Simulation summary

[r²SCAN+rVV10] Q³ α-cristobalite SiO₂(101) surface (4.9 SiOH nm⁻²), band of the O-H stretch of OH bonded to Si (the higher in wavenumber of 2 such; one mode per cell) at the reacting site before the step O-SiH2I* + H2O → O-SiH2(OH)* + HI (earlier: SiH2I2 binds at O-H and loses I as HI), 1.6 nm² supercell: mean length of the stretching bonds = 0.960 Å, Cartesian force constant between the bond's two atoms (along the bond) = 50.4 eV/Å²